Simulation summary

We ran r2SCAN on Ba3CaSe4 in P3m1 and found that its calculated density is 4.51 g/cc and its E_coh is 4.57 eV/atom.
When NeCoF3 in Cmmm is calculated with r2SCAN+U, the calculated density is 4.02 g/cc and the formation energy with respect to competing phases is 45 meV per atom.
We ran PBE on NdSbTe in I4/mmm and found that its calculated density is 7.18 g/cc, its formation energy with respect to competing phases is 16 meV per atom and its Fermi-level density of states is 0.22 per eV per atom.
When NbMnB in P-62m is calculated with r2SCAN, the calculated density is 7.97 g/cc, the E_coh is 5.78 eV/atom and the Fermi-level density of states is 0.397 per eV per atom.
When Sr2CoSbO6 in Cmc2_1 is calculated with r2SCAN, the calculated density is 5.90 g/cc, the formation energy with respect to competing phases is 41 meV per atom and the E_coh is 5.01 eV/atom.
We ran r2SCAN on Na3AuO2 in Fmmm and found that its calculated density is 4.60 g/cc, its formation energy with respect to competing phases is 38 meV per atom and its E_coh is 3.22 eV/atom.
When CsPd2F5 in Imma is calculated with r2SCAN+rVV10, the calculated density is 5.49 g/cc and the E_coh is 3.66 eV/atom.
We ran r2SCAN+U on LiVO2 in C2/m and found that its calculated density is 4.17 g/cc. Experiment gives LiVO2 (R-3m) a density of 4.4 g/cm³.
We ran r2SCAN on AlPO4 in I-4 and found that its calculated density is 2.19 g/cc, its formation energy with respect to competing phases is 7 meV per atom and its E_coh is 5.91 eV/atom. As measured, AlPO4 (berlinite, P3121) has a density of 2.58 g/cm³.
We ran PBE on beta-GaAlO3 in C2/m and found that its calculated density is 4.71 g/cc, its formation energy with respect to competing phases is -4 meV per atom and its E_coh is 5.49 eV/atom.
When Ta9Os9Rh2 in I4/m is calculated with PBE, the calculated density is 18.31 g/cc, the formation energy with respect to competing phases is -3 meV per atom, the E_coh is 8.33 eV/atom and the Fermi-level density of states is 0.57 per eV per atom.
We ran r2SCAN+rVV10 on Nb2CS2 in R-3m and found that its calculated density is 5.44 g/cc, its formation energy with respect to competing phases is 36 meV per atom, its E_coh is 6.53 eV/atom and its Fermi-level density of states is 0.31 per eV per atom.
When CaC2 in I4/mmm is calculated with r2SCAN, the calculated density is 2.23 g/cc, the formation energy with respect to competing phases is 94 meV per atom and the E_coh is 5.91 eV/atom. Experiment gives CaC2 (I4/mmm) a density of 2.2 g/cm³ (tetragonal).
We ran r2SCAN+rVV10 on CsInBiSb in Pc and found that its calculated density is 5.62 g/cc and its E_coh is 2.59 eV/atom.
We ran r2SCAN+rVV10 on AgSrLuTe3 in Cmcm and found that its calculated density is 6.99 g/cc and its E_coh is 4.22 eV/atom.
We ran r2SCAN on MgNi2B2 in I4/mmm and found that its calculated density is 5.54 g/cc, its formation energy with respect to competing phases is 87 meV per atom, its E_coh is 4.94 eV/atom and its Fermi-level density of states is 0.59 per eV per atom.
When Ba2MnTcO6 in P6_3/mmc is calculated with r2SCAN+U, the calculated density is 6.73 g/cc and the formation energy with respect to competing phases is 3 meV per atom.
When LiBe6H13 in P2_1 is calculated with r2SCAN, the calculated density is 0.77 g/cc and the formation energy with respect to competing phases is 18 meV per atom.
We ran r2SCAN+U on Cs2MnVF6 in P4/mmm and found that its calculated density is 5.05 g/cc and its formation energy with respect to competing phases is 1 meV per atom.
We ran r2SCAN+rVV10 on Ba2BiAt in P63/mmc and found that its calculated density is 6.01 g/cc and its formation energy with respect to competing phases is 12 meV per atom.
When MgCr2HfN4 in P2/m is calculated with r2SCAN, the calculated density is 7.64 g/cc, the formation energy with respect to competing phases is 7 meV per atom and the E_coh is 5.54 eV/atom.
When MnCl2 in Pn-3m is calculated with r2SCAN+U, the calculated density is 2.56 g/cc and the formation energy with respect to competing phases is 166 meV per atom. In experiments on MnCl2 (R-3m), the density is 2.98 g/cm³ (given as specific gravity).
When LaCuOS in P4/nmm is calculated with r2SCAN+rVV10, the calculated density is 6.25 g/cc, the formation energy with respect to competing phases is -29 meV per atom and the E_coh is 5.87 eV/atom. As measured, it has a density of 6.14 g/cm³ (measured density).
We ran PBE on Li6TmIr2 in P-3m1 and found that its calculated density is 6.55 g/cc, its formation energy with respect to competing phases is 95 meV per atom and its Fermi-level density of states is 0.23 per eV per atom.